Calculated properties

| formula | space group | case | method | remark | result |
|---|---|---|---|---|---|
| monoclinic Sn5Ge7 | C2 | - | rev-vdW-DF2 | - | calculated gap between the highest occupied and lowest unoccupied levels 0.000 eV |
| rhombohedral YPtBi | R3m | -1.5% biaxial strain in the (111) plane | r²SCAN | - | calculated gap between the highest occupied and lowest unoccupied levels 0.000 eV |
| orthorhombic PbSnSSe | Pmm2 | neutral vacancy on the S sublattice (V_{S}), periodic cell with 32 atoms | GGA-PBEsol | - | calculated gap between the highest occupied and lowest unoccupied levels 0.000 eV |
| monoclinic HfSi7C8 | Pm | neutral vacancy on the C sublattice (V_{C}) (site 7 of 8), periodic cell with 32 atoms | HSE | - | calculated gap between the highest occupied and lowest unoccupied levels 0.000 eV |
| trigonal Sr3In6PbAs5 | P31m | dopants close together | HSEsol | doubtful: the moment doesn't fit the electron count, so bands are partly filled on this k-mesh | calculated gap between the highest occupied and lowest unoccupied levels 0.000 eV; net μ_spin per cell 0.506 μB; maximum atom-resolved spin moment 0.075 μB |
| CaGe2 | P-3m1 | Ti substituting for Ca, 1 in 9 | rSCAN | - | calculated gap between the highest occupied and lowest unoccupied levels 0.000 eV |
| In2GaAsSb2 | P3m1 | - | PW91 | - | calculated gap between the highest occupied and lowest unoccupied levels 0.000 eV |
| SiGe | Amm2 | Al substituting for Si (next to 4 Ge), under -1.2% of biaxial strain in the (100) plane ({110} on the underlying cubic axes), 25% Al | DFT-LDA | - | calculated gap between the highest occupied and lowest unoccupied levels 0.000 eV |